Computed values

DFT (PBEsol) run on VMo3Ge4Si4 (Imm2) finished: formation energy per atom = -0.4 eV/atom
DFT (PBEsol) run on trigonal HfMoN2 (P-3m1), -3% biaxial strain in the (10-10) plane finished: electronic DOS in a window of about ±0.2 eV centered on the Fermi energy = 0.318 states/eV per atom
DFT (PBE) run on monoclinic Sb2RuFeO6 (C2/m) finished: shortest center-to-vertex distance in the Fe coordination polyhedron = 1.998 Å, longest Fe–X distance (X = first-shell neighbor) = 2.039 Å
DFT (PBEsol) run on hexagonal Au3Ag3In2 (P-6m2) finished: formation energy per atom = -0.1 eV/atom
PBE+D3(BJ) run on trigonal W2Sn2SSe7 (P3m1) finished: D_calc = 7.554 g cm⁻³, avg. NN distance rNN = 2.622 Å, cell length a = 3.478 Å, unit-cell edge length c = 24.96 Å, ⟨d⟩ from the Sn site to its 6 NNs = 2.681 Å
DFT (r2SCAN) run on NbPtSe4 (P21/m) finished: electronic DOS in a window of about ±0.4 eV centered on the Fermi energy = 0.382 states/eV per atom
SevenNet-0+D3(BJ) (machine-learned potential) run on CdI2 (R-3m) finished: bulk modulus = 18 GPa; vs measured: CdI2 (phase not stated): bulk modulus 17.4 GPa
DFT (PBEsol) run on Ag2SiO3 (P21/m), on the lattice of Ag2CO3 finished: electronic DOS in a window of about ±0.4 eV centered on the Fermi energy = 0.061 states/eV per atom
DFT (r2SCAN) run on trigonal HfTiTaN3 (P3m1) finished: electronic DOS in a window of about ±0.2 eV centered on the Fermi energy = 0.360 states/eV per atom
PBE+D3(BJ) run on In2SeS (R3m), +0.75% uniaxial strain along [0001] (remark: without LO-TO splitting) finished: ω_max(Γ) = 262 1/cm
DFT (r2SCAN) run on CSi2 (P-3m1) finished: mean atomic volume = 15 Å³ per atom
DFT (PBEsol) run on tetragonal Na3Ag3O2I2 (P-4m2) (remark: doubtful) finished: directionally averaged hole effective mass (harmonic mean) = 1.239 m₀
rSCAN run on rhombohedral CoGe (R-3m) finished: electronic DOS in a window of about ±0.2 eV centered on the Fermi energy = 0.736 states/eV per atom, mean carrier speed at the Fermi energy = 3.778 10⁵ m/s, spin polarization near the Fermi level = -23.13 %, maximum site-projected spin moment = 0.613 μB
PET-OMAD-S (machine-learned potential) run on tetragonal YInAl2As4 (P4/mmm) finished: mean atomic volume = 21 Å³ per atom
SevenNet-0 (machine-learned potential) run on LaLuO3 (P3m1), -1.6% biaxial strain in the (0001) plane (remark: without LO-TO splitting) finished: ω_max(Γ) = 519 1/cm
rSCAN run on Ge2MoCrTe6, 2D slab finished: magnetic moment per atom = 0.6 μB/atom
HSE06@PBE run on monoclinic W2Mo2SeTe7 (Pm), -1% uniaxial strain along [010] finished: computed band gap = 1.2 eV
DFT (LDA) run on rhombohedral In2Ga2AlN5 (R3m), on the lattice of Sc2Ga2AlN5 finished: avg. NN distance rNN = 2.109 Å, ⟨d⟩ from the In site to its 6 NNs = 2.217 Å
MACE-MPA-0 (machine-learned potential) run on trigonal GaSbO4 (P3_121) finished: mean atomic volume = 16 Å³ per atom
MACE-MPA-0 (machine-learned potential) run on monoclinic Ni4SiGe3 (Pm), +2% biaxial strain in the (010) plane finished: mean atomic volume = 13 Å³ per atom
PET-OMAD-S (machine-learned potential) run on tetragonal Ca2Sb (I4/mmm), on the lattice of La2Sb finished: C44 = 21.19 GPa, Poisson's ratio (Hill) = 0.162, longitudinal wave speed cL in a polycrystal = 4.147 km s⁻¹, isotropic aggregate VS = 2.635 km s⁻¹, Debye temperature (elastic) = 272.5 K
DFT (PBE) run on rhombohedral MgGeN2 (R3m), -1% biaxial strain in the (0001) plane finished: mean atomic volume = 12 Å³ per atom
PBE+D3(BJ) run on MgZnO2 (Pmn21) finished: mean atomic volume = 12 Å³ per atom
RPBE run on hexagonal TaNbN2 (P-6m2) finished: formation energy per atom = -1.0 eV/atom